Compound, System, Theory, Remark, Log10 of the uptake rate on Mo(110) over that on SiO2 (250 °C), Log10 of the uptake rate on Mo(110) over that on SiO2 (400 °C)
bare Mo(110) versus amorphous SiO2 with 4.1 OH per nm², "initial uptake of MoOCl4 after the inhibitor ethanol (100 Pa; a full layer wherever it stays), precursor at 10 Pa", transition-state theory on rev-vdW-DF2//r2SCAN+rVV10 (no better than guessing on published processes), "this method missed its lab check on sticking probabilities; first steps on ideal surfaces, not a film's selectivity; one patch of a glass that a learned potential made; the slab has a lower form; this approach missed its lab check on selectivity; uptake on Mo(110) is rough", 2.3, 2.9